First-principles data

monoclinic Cu2CdSiSeS3 [Cm] by r2SCAN+rVV10 -> relative area of the most exposed facet family in the Wulff construction 25 %